First-principles data

Compound, Symmetry, System, Theory, Remark, Ionization energy [eV]
ordered WSe₁.₅Te₀.₅, P2/m, "freestanding sheet, 1L", r2SCAN+D3(BJ)-ATM, doubtful, 5.39